DFT results

rutile titanium dioxide, Hᵢ-V_O pair / HSE06 (remark: sensitive to the host's soft mode; v_O–H_i(+3) may not be converged; shallow levels aren't counted) / highest thermodynamically stable charge state: 3 e
m-hafnium oxide, Sc_Hf-Ca_Hf pair / HSE06 (remark: the host may rearrange around Ca_Hf–Sc_Hf(0); shallow levels aren't counted) / highest thermodynamically stable charge state: 0 e
diamond cubic Si [Fd-3m], B on Si's site next to Zn on Si's site / HSE06 (remark: shallow levels aren't counted) / highest thermodynamically stable charge state: 0 e / most negative thermodynamically stable charge state: -2 e
β-Ga2O3 [C2/m], Cl on O's site next to Zn on Ga's site / HSE06 (remark: shallow levels aren't counted) / highest thermodynamically stable charge state: 2 e / most negative thermodynamically stable charge state: 0 e